We ran r2SCAN meta-GGA on monoclinic Y₂CoIr₂Pd in C2/m (remark: not the ground state) and found that its formation energy is -0.72 eV per atom.
We ran vdW-DF2 on Au9Zn2Cu in Cmmm (remark: doubtful: it includes the strain energy of another functional's geometry) and found that its formation energy is 0.07 eV per atom.
We ran r²SCAN+D3(BJ)-ATM on cubic SrIn in Pm3̄m and found that its formation energy is -0.54 eV per atom.
When orthorhombic MgMnO₃ in Cmcm is calculated with DFT (PBEsol) (remark: not the ground state), the formation energy is -2.00 eV per atom.